Simulation summary

Li2Cd(CO3)2 (R-3) by r2SCAN+rVV10 -> in-plane electron effective mass m*_ab 0.61 m_0, m_e* along c 0.69 m_0
In2AlCrSe6 (C2/c) by r²SCAN -> B/G 2.22, P-wave velocity V_P 4.21 km/s, transverse acoustic velocity 2.23 km/s, mean sound speed 2.50 km/s, Θ_D 256 K, lower limit of lattice thermal conductivity 0.57 W/m-K
hexagonal TbNi4B (#191) by r²SCAN -> plasma energy 3.59 eV, √⟨v_F²⟩ 4.13 ×10⁵ m/s, ρ_0 × λ 16.4 ×10⁻¹⁶ Ω m², min. plasma freq. 2.74 eV, ω_p,max 4.87 eV, resistivity scaling figure of merit ρλ for the best axis 9.31 ×10⁻¹⁶ Ω m²
Na5CoO2(CO3) (P2) by r2SCAN+U -> net magnetization 0.0 Bohr magnetons per atom
cubic RuO4 by r2SCAN+rVV10 -> shortest Ru–O bond length 1.68 Å
rhombohedral Ra2CuO2Br (#166) by r2SCAN+rVV10 -> atomic volume 28 Å^3/atom
monoclinic C8H22N2O7 (#4) by r2SCAN+rVV10 -> formation energy relative to the convex hull 88 meV per atom, cohesion energy 4.24 eV atom⁻¹, density ρ 1.40 g/cm3
tetragonal LaInGe2 (#123) by r²SCAN -> principal EFG component V_zz at the La site -4.11 ×10²¹ V/m², EFG asymmetry parameter η at the La site 0.00, magnitude of the La quadrupole coupling constant 20.5 MHz, max. NQR freq. (La) 4.39 MHz, principal EFG component V_zz at the In site 7.69 ×10²¹ V/m², EFG asymmetry parameter η at the In site 0.00